Calculated properties

formula; system; functional; remark; result
bare α-quartz SiO2(0001) closed by siloxane bridges; "etch step (*O)3SiF + HF(g) + H2O(g) → (*O)2SiF2 + *OH + H2O(g) (HF breaking the Si-O back bond, with H2O as the proton's relay; once the site has reacted with 1 HF), simulation box with 1.44 nm² in-plane area"; transition-state theory on rev-vdW-DF2//r2SCAN+rVV10; "r2SCAN+rVV10 missed its lab check on barriers; the products lie above the transition state"; "log10 of the elementary-step rate constant in s⁻¹ from the adsorbed state at T = 25 °C 1.3; log10 of the elementary-step rate constant in s⁻¹ from the adsorbed state at T = 250 °C 5.5; log10 of the elementary-step rate constant in s⁻¹ from the adsorbed state at T = 600 °C 7.7"
β-Si3N4(0001) surface with 6.0 NH2 and 6.0 NH groups per nm²; etch step (*N)2(*NH)SiF + HF(g) + HF(g) → (*N)2SiF2···*NH2 + HF(g) (HF adding across the Si-N back bond (to *NH), with a second HF as the proton's relay), periodic surface cell, 1.50 nm² in area; transition-state theory on r2SCAN+rVV10; "this method missed its lab check on barriers; a higher saddle may lie on the way; the products lie above the transition state"; "log10 k_ads→TS (s⁻¹) at 25 °C, adsorbed state as reactant -6.2; log10 k_ads→TS (s⁻¹) at 250 °C, adsorbed state as reactant 1.6; log10 k_ads→TS (s⁻¹) at 600 °C, adsorbed state as reactant 5.8"
Ni(111) with 1.2 Cl per nm² on its terrace; etch step *Ni + *Cl → NiCl(g) (the Ni is an adatom, and takes Cl from the terrace), 0.83 nm² cell; transition-state theory on rev-vdW-DF2//r2SCAN+rVV10; "not checked against measurements; a higher saddle may lie on the way; the products lie above the transition state"; "log10 of the rate constant for crossing the barrier (in s⁻¹) at 25 °C 9.2; log10 of the rate constant for crossing the barrier (in s⁻¹) at 250 °C 10.6; log10 of the rate constant for crossing the barrier (in s⁻¹) at 600 °C 11.4"
pristine W(110) surface; reaction Ni(CO)4 → Ni(CO)3* + CO* (dissociative adsorption), slab model with a 1.13 nm² lateral cell; transition-state theory on r2SCAN+rVV10; "this method missed its lab check on barriers; a lower path may exist"; "log10 k_ads→TS (k in s⁻¹) at 100 °C 10.2; log10 k_ads→TS (k in s⁻¹) at 200 °C 10.7; log10 k_ads→TS (k in s⁻¹) at 300 °C 11.1; log10 k_ads→TS (k in s⁻¹) at 400 °C 11.4"
pristine Re(0001) surface; reaction W(CO)6 → W(CO)5* + CO* (dissociative adsorption), slab model with a 1.05 nm² lateral cell; transition-state theory on r2SCAN+rVV10; "this method missed its lab check on barriers; a barrierless path may exist; a higher saddle may lie on the way; a lower path may exist; the saddle may be that of another motion"; "log10 k_ads→TS (k in s⁻¹) at 100 °C 9.2; log10 k_ads→TS (k in s⁻¹) at 200 °C 9.8; log10 k_ads→TS (k in s⁻¹) at 300 °C 10.2; log10 k_ads→TS (k in s⁻¹) at 400 °C 10.5"
amorphous InGaZnO4 with a surface OH concentration of 6.9 per nm²; "reaction O-Hf(NEtMe)3* + H2O → O-Hf(NEtMe)2(OH)* + HNEtMe (co-reactant's ligand exchange; following O-H* + Hf(NEtMe)4 → O-Hf(NEtMe)3* + HNEtMe; the grafted Hf is bonded to two O of the surface), slab model with a 1.16 nm² lateral cell"; transition-state theory on r2SCAN+rVV10; "this method missed its lab check on barriers; one patch of a glass that a learned potential made; the products lie above the transition state; the reference surface relaxed to a lower form"; "log10 k_ads→TS (k in s⁻¹) at 100 °C 5.7; log10 k_ads→TS (k in s⁻¹) at 200 °C 7.2; log10 k_ads→TS (k in s⁻¹) at 300 °C 8.2; log10 k_ads→TS (k in s⁻¹) at 400 °C 8.9"
bare (10-10) surface of wurtzite ZnO; ligand transfer O* + POCl3 → O-POCl2* + Cl*, which hands Cl to a top Zn atom (originally bonded to 3 O), periodic surface cell, 1.34 nm² in area; transition-state theory on rev-vdW-DF2//r2SCAN+rVV10; not checked against measurements; "log10 k_ads→TS (s⁻¹) at 150 °C, adsorbed state as reactant 9.6; log10 k_ads→TS (s⁻¹) at 250 °C, adsorbed state as reactant 10.1; log10 k_ads→TS (s⁻¹) at 350 °C, adsorbed state as reactant 10.4"
Ge(100)-(2×1), with one OH and one H on each dimer, and every OH on the same side of the row; etch step (*Ge)2(*GeH)Ge(OH) + HF(g) + HF(g) → (*Ge)2GeF(OH) + *GeH2 + HF(g) (HF breaking the Ge-Ge dimer bond, with a second HF as the proton's relay), at the Ge that starts bonded to O at 1.80, Ge at 2.44, Ge at 2.45 and Ge at 2.51 Å, whose 2.51 Å bond breaks, 1.28 nm² cell; transition-state theory on rev-vdW-DF2//r2SCAN+rVV10; "r2SCAN+rVV10 missed its lab check on barriers; the relay never takes the proton"; "log10 of the elementary-step rate constant in s⁻¹ from the adsorbed state at T = 25 °C -12.6; log10 of the elementary-step rate constant in s⁻¹ from the adsorbed state at T = 250 °C -1.2; log10 of the elementary-step rate constant in s⁻¹ from the adsorbed state at T = 600 °C 4.9"
monoclinic HfO2(001) hydroxylated to 7.6 bridging OH/nm²; "reaction O-H* + O-SiH3* → (O)2SiH2* + H2 (later ligand exchange; following O-H* + SiH3(NiPr2) → O-SiH3* + HNiPr2; the grafted Si is bonded to one O of the surface), simulation box cross-sectional area: 1.06 nm2"; transition-state theory on rev-vdW-DF2//r2SCAN+rVV10; "r2SCAN+rVV10 missed its lab check on barriers; may be largely strain"; "log₁₀(k/s⁻¹) for barrier crossing at 100 °C 2.1; log₁₀(k/s⁻¹) for barrier crossing at 200 °C 4.2; log₁₀(k/s⁻¹) for barrier crossing at 300 °C 5.5; log₁₀(k/s⁻¹) for barrier crossing at 400 °C 6.4"
(2×1)-reconstructed Si0.5Ge0.5(100) surface with each dimer atom terminated by one hydrogen atom; "etch step (*Si)Ge(OH)3 + H2O(g) + H2O(g) → *SiH + Ge(OH)4(g) + H2O(g) (H2O breaking the last Ge-Si back bond, with a second H2O as the proton's relay; once the site has reacted with 2 H2O), Ge site with initial Ge-O bond lengths of 1.78, 1.79 and 1.80 Å and Ge-Si of 2.39 Å, cleavage of the 2.39 Å bond, 1.22 nm² surface cell"; transition-state theory on RPBE//r2SCAN+rVV10; "r2SCAN+rVV10 missed its lab check on barriers; a lower path may exist; one random arrangement of the alloy; this method's largest rise lies between other states"; "log10 of the elementary-step rate constant in s⁻¹ from the adsorbed state at T = 25 °C -18.4; log10 of the elementary-step rate constant in s⁻¹ from the adsorbed state at T = 250 °C -5.3; log10 of the elementary-step rate constant in s⁻¹ from the adsorbed state at T = 600 °C 1.6"
silicon (001)-2x1 passivated with hydrogen except at the sites involved; "reaction Ga(CH3)2* + H* → GaCH3* + CH4(g) (elimination from an adsorbed fragment; the group's CH3 leaves with the other site's H, and its Ga atom bonds to that site) at the two atoms of one dimer (Si-Ga(CH3)2 and Si-H), simulation box cross-sectional area: 2.36 nm2"; transition-state theory on r2SCAN+rVV10; not checked against measurements; "log₁₀(k/s⁻¹) for barrier crossing at 400 °C -1.2; log₁₀(k/s⁻¹) for barrier crossing at 600 °C 2.0; log₁₀(k/s⁻¹) for barrier crossing at 800 °C 4.0; log₁₀(k/s⁻¹) for barrier crossing at 1000 °C 5.4"
GaAs(110) with full OH coverage of the surface Ga sites and full H coverage of the surface As sites (one per site); reaction O-H* + SiH3(NiPr2) → O-SiH3* + HNiPr2 (first ligand exchange), slab model with a 1.35 nm² lateral cell; transition-state theory on HSE06-D3(BJ)//r2SCAN+rVV10; r2SCAN+rVV10 missed its lab check on barriers; "log10 k_ads→TS (k in s⁻¹) at 100 °C 4.0; log10 k_ads→TS (k in s⁻¹) at 200 °C 5.8; log10 k_ads→TS (k in s⁻¹) at 300 °C 7.0; log10 k_ads→TS (k in s⁻¹) at 400 °C 7.8"